First-principles data

crystal & system & method & remark & adsorption-induced dipole moment per cell, positive if its positive end points away from the surface [e Å] & ΔZPE for adsorption [eV] & entropy change on adsorption (harmonic approximation, 250 °C, 1 bar) [J/(mol K)] \\
\hline
amorphous Al$_{2}$O$_{3}$ with 7.2 OH per 100 Å² of surface & N,N-dimethylaniline adsorbed, slab cell with a surface area of 1.11 nm² & r2SCAN+rVV10 & one patch of a glass that a learned potential made; the slab has a lower form & 0.41 & 0.10 & -215 \\